First-principles data

Mn3Co2Ge5 (P3m1) by r2SCAN (remark: the magnetic order is undecided) => net spin moment 1.08 μB per atom